| Compound | System | Theory | Remark | Adsorption energy, defined as E(adsorbate/surface) − E(surface) − E(free adsorbate) [eV] |
|---|---|---|---|---|
| AlMe2(OiPr) adsorbed on α-quartz SiO2(0001) with 9.7 geminal silanols per nm² | coverage 0.70 per nm², intact | HSE06-D3//r2SCAN+rVV10 | the same calculation in r2SCAN+rVV10 missed its lab check; counts from the monomer, though the vapour can be largely dimers | -1.55 |